Calculated properties

crystal	space group	case	functional	remark	result
cubic SrLaAuGe	F$\bar{4}$3m	neutral N interstitial, periodic cell with 32 atoms	r²SCAN+D3(BJ)+SOC	-	density of states within about 0.4 eV of the Fermi energy 0.277 states/eV per atom
trigonal BaLaAl$_{2}$Ge$_{2}$	P$\bar{3}$m1	neutral La monovacancy, periodic cell with 54 atoms	PBEsol	-	density of states within about 0.4 eV of the Fermi energy 0.453 states/eV per atom
tetragonal Ca$_{2}$Ag$_{4}$ZnGa$_{3}$	P$\bar{4}$m2	neutral Ag monovacancy (site 3 of 3), periodic cell with 30 atoms	PBEsol	-	density of states within about 0.4 eV of the Fermi energy 0.467 states/eV per atom
tetragonal MgYSc$_{2}$O	P4/mmm	-	HISS	-	density of states within about 0.4 eV of the Fermi energy 0.529 states/eV per atom
hexagonal Rh$_{2}$Al$_{5}$	P6$_{3}$/mmc	-	r2SCAN	-	density of states within about 0.4 eV of the Fermi energy 0.154 states/eV per atom
tetragonal Hf$_{3}$Si$_{2}$	P4/mbm	substitutional Lu on the Hf site (4-fold site), on 1 of 24 sublattice sites	r2SCAN	-	density of states within about 0.4 eV of the Fermi energy 0.630 states/eV per atom
tetragonal WMoPt$_{2}$	P4/mmm	-	PBEsol	-	density of states within about 0.4 eV of the Fermi energy 0.792 states/eV per atom
trigonal AgAl$_{5}$	P$\bar{3}$m1	substitutional Ni on the Al site (site 1 of 3), on 1 of 20 sublattice sites	HSE06	doubtful	density of states within about 0.4 eV of the Fermi energy 0.267 states/eV per atom
PdZrWSe6	-	neutral Se vacancy (site 2 of 6) in a sheet, 27-atom cell	LDA	-	density of states within about 0.4 eV of the Fermi energy 0.270 states/eV per atom
CuO	I4/m	neutral H interstitial, 32-atom cell	r²SCAN-L	-	density of states within about 0.4 eV of the Fermi energy 0.538 states/eV per atom
hexagonal CoCuSn$_{2}$	P$\bar{6}$m2	-	r²SCAN+rVV10	-	density of states within about 0.4 eV of the Fermi energy 0.657 states/eV per atom
trigonal Au$_{2}$Ag$_{7}$InSn$_{2}$	P3m1	neutral N interstitial, periodic cell with 48 atoms	HSE06	-	density of states within about 0.4 eV of the Fermi energy 0.249 states/eV per atom
trigonal Pt$_{2}$Ge	P31m	substitutional Ti on the Ge site (site 1 of 2), on 1 of 9 sublattice sites	rev-vdW-DF2	-	density of states within about 0.4 eV of the Fermi energy 0.265 states/eV per atom
tetragonal MgLa$_{2}$	I4/mmm	substitutional Y on the La site, on 1 of 18 sublattice sites	PBEsol	-	density of states within about 0.4 eV of the Fermi energy 1.193 states/eV per atom
monoclinic SrAg$_{8}$Ga$_{4}$	C2/m	neutral Ag monovacancy (10-fold site), periodic cell with 26 atoms	MS1	-	density of states within about 0.4 eV of the Fermi energy 0.315 states/eV per atom
tetragonal Ta$_{2}$Pd$_{9}$Au	P4/mmm	neutral Ta monovacancy, periodic cell with 24 atoms	r2SCAN	-	density of states within about 0.4 eV of the Fermi energy 0.690 states/eV per atom
NiP2	Pnnm	Ag substituting for Ni, 25% Ag	r2SCAN	-	density of states within about 0.4 eV of the Fermi energy 0.341 states/eV per atom
triclinic Zr$_{4}$ZnCdO	P$\bar{1}$	-	HSE06	-	density of states within about 0.4 eV of the Fermi energy 0.561 states/eV per atom; excess enthalpy over a mechanical mixture of C2/m Zr$_{4}$Zn$_{2}$O and C2/m Zr$_{4}$Cd$_{2}$O 14.62 meV atom⁻¹
tetragonal Ba$_{3}$LaAu$_{4}$	P4/mmm	substitutional Pt on the Au site (8-fold site), on 1 of 16 sublattice sites	r2SCAN	-	density of states within about 0.4 eV of the Fermi energy 0.711 states/eV per atom
tetragonal YSc$_{2}$AlC	P4/mmm	substitutional Zr on the Y site, on 1 of 8 sublattice sites	HSE06	doubtful: the average over energy may be far from the value at the Fermi level itself, and can even change the other way	density of states within about 0.4 eV of the Fermi energy 0.184 states/eV per atom
monoclinic La$_{2}$Cu$_{2}$Ga	C2/m	neutral La monovacancy, periodic cell with 35 atoms	EV93	-	density of states within about 0.4 eV of the Fermi energy 0.798 states/eV per atom
orthorhombic Hf$_{3}$TiBi$_{4}$	Pmmn	neutral Hf monovacancy (next to 5 Bi, 3 Hf and 1 Ti), periodic cell with 32 atoms	r²SCAN+D3(BJ)-ATM	-	density of states within about 0.4 eV of the Fermi energy 0.709 states/eV per atom
tetragonal La$_{2}$Ir$_{4}$CuSi$_{3}$	P$\bar{4}$m2	neutral Si monovacancy (5-fold site), periodic cell with 30 atoms	SOGGA	-	density of states within about 0.4 eV of the Fermi energy 0.484 states/eV per atom
monoclinic La$_{3}$Pd$_{4}$Zn$_{4}$	C2/m	-	BLYP	-	density of states within about 0.4 eV of the Fermi energy 0.552 states/eV per atom
V3Ag2	I4/mmm	-	MS-PBEl	-	density of states within about 0.4 eV of the Fermi energy 0.781 states/eV per atom
CsKPb2Bi2	Cm	-	vdW-DF-cx	-	density of states within about 0.4 eV of the Fermi energy 0.161 states/eV per atom
orthorhombic Sc$_{3}$InO$_{2}$	Pmmn	neutral O monovacancy, periodic cell with 24 atoms	HSE06	-	density of states within about 0.4 eV of the Fermi energy 0.299 states/eV per atom
tetragonal Y$_{2}$Zn$_{2}$Al	P4/mbm	-	r²SCAN+SOC	-	density of states within about 0.4 eV of the Fermi energy 0.768 states/eV per atom
WMo2SnS8	P3m1	neutral O interstitial, 36-atom cell	MS0	-	density of states within about 0.4 eV of the Fermi energy 0.077 states/eV per atom
Ta4ZnC2P	P-6m2	-	WC	-	density of states within about 0.4 eV of the Fermi energy 0.309 states/eV per atom
orthorhombic LaAuSi	Cmcm	-	PBEsol	-	density of states within about 0.4 eV of the Fermi energy 0.582 states/eV per atom; Hill-averaged shear modulus G$_{H}$ 44.61 GPa; E$_{VRH}$ 116.1 GPa; isotropic Poisson ratio (VRH) 0.301; polycrystalline longitudinal sound velocity 4.195 km s⁻¹; transverse sound velocity v$_{t}$ of the polycrystalline aggregate 2.238 km s⁻¹
tetragonal BaSr$_{2}$Zn	P4mm	neutral Zn monovacancy, periodic cell with 32 atoms	r2SCAN	-	density of states within about 0.4 eV of the Fermi energy 1.045 states/eV per atom